Simulation summary

Al2 Sc1 Ta1 (space group #31), (100) slab, 3.8 Å thick by PBEsol => mean nearest-neighbour distance 2.653 Å, geometric slab thickness excluding atomic radii 2.392 Å, smallest interatomic separation 2.597 Å
Au1 Cs1 O1 (space group #139), F at the O position, 8.33% F doping by r2SCAN => net μ_spin per cell 1 μB, largest single-site spin moment (m_max) 0.156 μB